Calculations on In4Ga2AlAsSb6 (No. 8) with PET-MAD-S 1.6 (machine-learned potential) yield a Voigt–Reuss–Hill shear modulus of 24.35 GPa, a Young's modulus (Voigt–Reuss–Hill average) of 62.22 GPa, a max. Γ phonon freq. (computed cell) of 311.7 1/cm, an E_mix (ref. Ga6AlAsSb6 and In6AlAsSb6, both Imm2) of 8.421 meV atom⁻¹, a Poisson's ratio (Voigt–Reuss–Hill average) of 0.277 and a Vickers hardness (empirical model) of 3.678 GPa.